DFT results

## MoWCo$_{4}$Ni$_{2}$ in Cmmm, +2.4% biaxial strain in the (010) plane
HSE06 results
density of electronic states g(E) within roughly 0.2 eV on either side of the Fermi level: 0.543 states/eV per atom
energy relative to the unstrained structure: 14.27 meV/atom
average in-plane stress (tensile positive): 7.965 GPa

## NiZrGeAs in P4/nmm
r2SCAN-L results
density of electronic states g(E) within roughly 0.2 eV on either side of the Fermi level: 0.673 states/eV per atom
spin polarisation in the vicinity of the Fermi level: -38.76 %
largest atomic spin magnetic moment: 0.206 Bohr magnetons